Computed values

PBEsol ΔSCF on r²SCAN geometries gives the F_O–Li_Zn center in IGZO [P2/m, No. 10] (Ga and Zn ordered in rows, charge 0, on the O site with 1 Zn at 1.98 Å and 3 In at 2.15 to 2.17 Å, atom: O with 2 Ga at 1.87 Å, 1 Li at 1.97 Å and 1 Zn at 2.28 Å, 2.0 Å from the defect) (remark: such values missed their lab check) a ΔEB(O 1s) relative to the same site in the perfect lattice of -0.48 eV and an O 1s BE shift referenced to the mean over O sites in the pristine host of -0.21 eV.